Calculated properties

Q: What does r2SCAN ΔSCF on r2SCAN+rVV10 geometries give for a C atom (in C3H9Si; bonded to 3 H and Si; one of 3 alike) of the adsorbed product of the step SiMe3(NMe2) → SiMe3* + NMe2* on (0001) face of ruthenium with 25% of its hcp hollows filled by oxygen in a 2×2 superstructure (θ = 0.99 nm⁻²) (remark: not checked against measurements; the product may have lower forms)?
A: The initial-state contribution to the C 1s core-level shift relative to C bonded to 3 H and Si in gas-phase SiMe3(NMe2), with the work function of the adsorbate-free surface added is 1.25 eV.

Task: estimate the HISS + one-dimensional multiphonon theory with HSE06 coupling result for a pair made of a substitutional Se impurity and a H interstitial in silicon (Si) (total magnetic moment 0 μB for q = +1 and 1 μB for q = 0) (remark: depends on the cell's size; from an extrapolated curve; near or past the s-wave limit, so it only shows fast capture; such values missed their lab check badly, and real capture can be far faster).
Answer: direct non-radiative multiphonon capture cross-section for electrons at room temperature, defect initially in charge state +1 1.7e-13 cm²